DFT results

crystal & symmetry & theory & remark & result \\
\hline
CuSbF5 & C2/c & r2SCAN+rVV10 & - & hole eff. mass (2° from [101]) 4.8 m0; m*h,b 8.3 m0; mh* along [10−1] 9.7 m0 \\
Pd3PtAg4 & Immm & r2SCAN meta-GGA & - & reflectivity at 450 nm 54 %; reflectivity at 550 nm 59 %; reflectivity at 633 nm 63 %; reflectivity at 650 nm 64 % \\
Ba2AgO2F & R-3m & r2SCAN meta-GGA & - & bulk modulus K 50 GPa \\
ordered Mg2.5Zn0.5In4 & I-4 & r2SCAN meta-GGA & - & volume-normalised absorption cross-section of a small spherical particle in water over 400–700 nm 5.9 μm²/μm³; volume-normalised absorption cross-section of a small spherical particle in water over 700–1350 nm 1.6 μm²/μm³ \\
Sr2MgUO6 & P21/c & r2SCAN shifted to the HSE06 gap + spin-orbit coupling & - & long-wavelength refractive index 1.94; electronic dielectric constant 3.75; refractive index at a wavelength of 589 nm 1.97; Δn(λ → ∞) 0.013; optical anisotropy Δn (589 nm) 0.014; Abbe no. 34 \\
YMgPd4Sn2 & R-3m & r2SCAN meta-GGA & - & shortest Mg–Pd bond length 2.66 Å; shortest Pd–Sn bond length 2.78 Å; shortest Y–Pd bond length 2.95 Å \\
monoclinic praseodymium niobate & - & HSE06 hybrid DFT & 4f levels left out & calculated bandgap 5.35 eV \\
NiSnGe & Pnma & HSE06 hybrid DFT & - & calculated bandgap 0.00 eV \\